Calculated properties

Mg2SnBr6, sheet, -1.6% biaxial strain in its plane | DFT-PBEsol | E_strain: 3.058 meV per atom | average in-plane stress (tensile positive): -0.615 N/m
B1 NaBr, +2.4% (001) biaxial strain | r²SCAN+rVV10 | E_strain: 3.521 meV per atom | ⟨σ∥⟩ (tension positive): 1.328 GPa